Calculated properties

According to py-sc-fermi, on r2SCAN's energies with HSE06's band edges, TiSn4O10 in P-1 (remark: or more) has a log₁₀ of the number of donor atoms incorporated in the lattice per cubic centimeter of 21.1.
According to py-sc-fermi, on r2SCAN+rVV10's energies with HSE06's band edges, Ba2YInSe5 in Cmc21 has a log₁₀ of the number of donor atoms incorporated in the lattice per cubic centimeter of 18.9, a base-10 logarithm of the conduction-band electron concentration (cm⁻³) at T = 300 K of 17.1 and a depth of E_F below the CBM at 300 K of 0.09 eV.